Computed values

## bare (0001) surface of α-Al2O3, surface O atom (bonded to 5 Al; 2.2 Å below the adsorbate-free surface's top heavy atom; one of 2 alike) beside reacted SiH2 (split into Si (on O) and 2 × H (on Al)), adsorbed at a surface density of 0.73 × 10¹⁴ per cm²
r2SCAN+rVV10 results
remark: other products may be lower
shortest bond length O-Al: 1.86 Å
longest bond length O-Al: 2.13 Å